Sn5Si3 in P3m1 by RPBE (remark: doubtful: it includes the strain energy of another functional's geometry) => formation energy per atom 0.21 eV atom⁻¹